When ordered Hg0.5Zn0.5S in P2, #3 (uniaxially strained by +2.4% along [001]) is calculated with DFT (PBEsol), the ΔE vs. the undeformed cell is 2.426 meV atom⁻¹ and the uniaxial stress σ (positive in tension) is 1.699 GPa.
When Ga2AlN3 (gallium aluminum nitride) in R3, #146 ((0001)-plane biaxial strain: +2.4%) is calculated with r2SCAN+D3(BJ), the mean high-frequency relative permittivity is 5.200.
When AuSn8Sb (gold tin antimonide) in C222, #21 ((010)-plane biaxial strain: +0.75%) is calculated with DFT (PBEsol), the density of states within about 0.2 eV of the Fermi energy is 0.481 states/eV per atom.
We ran hybrid DFT (HSE06) on AlGaN2 in P3m1 and found that its computed Eg is 4.01 eV.